* amorphous oxide with a metal composition of In:Ga:Zn = 1:4:1, O atom (bonded to 2 Ga and 1 Zn; 3.47 Å from the defect) at an O vacancy holding one H (charge +1; as H on metal; the missing O was bonded to 1 In, 1 Ga and 1 Zn; nearest metals Ga at 1.9 Å, In at 2.1 Å, Zn at 2.2 Å, Ga at 3.5 Å and Zn at 3.6 Å): HSE06 on r2SCAN geometries (remark: such values missed their lab check; a learned potential made the glass) quadrupole coupling C_Q of ¹⁷O 5.24 MHz
* amorphous In-Ga mixed oxide with a molar In-to-Ga ratio of 2:1, O atom (bonded to 3 In; 3.31 Å from the defect) at an O vacancy (charge 0; the missing O was bonded to 1 In and 2 Ga; nearest metals Ga at 1.5 Å, In at 2.1 Å, Ga at 2.1 Å, In at 3.0 Å and In at 3.5 Å): r2SCAN meta-GGA (remark: such values missed their lab check; a learned potential made the glass) quadrupole coupling C_Q of ¹⁷O 4.04 MHz, field-gradient asymmetry η 0.31